Computed values

FeMnSe3Sn in P21/m, #11 / r²SCAN+rVV10 / largest atomic moment: 4.37 μB / magnetisation: 0.00 T / size of the spin polarisation at Fermi level: 0.00 % / lead of parallel spins over the best other order: -148 meV per magnetic atom
Cu5GaO4 in P21/c, #14 / r²SCAN / volume: 11.7 Å³ per atom